Computed values

Sc2NiAl3 in P-3m1 / rSCAN / density of states within about 0.4 eV of the Fermi level 0.344 states/eV per atom
corundum-type Ga2O3(0001) slab, film 4.5 angstroms in thickness / PBE+D3 / electron affinity 3.94 eV; vs expt.: Ga2O3 (C2/m): electron affinity = 4 eV